Simulation summary

Task: estimate the GW (G0W0@PBE) result for GeO4Si (space group #65) (-1.2% uniaxial strain along [100]).
Answer: theoretical band gap 5.13 eV

Task: estimate the HSE06@PBE result for S4Se2Zr3 (space group #2).
Answer: theoretical band gap 1.61 eV

Task: estimate the LDA result for Cd2YCP (space group P4mm).
Answer: theoretical band gap 0.00 eV

Q: What does PBEsol give for Cd4SSeTe2 (space group #156) (-1.5% biaxial strain in the (0001) plane)?
A: The theoretical band gap is 0.00 eV.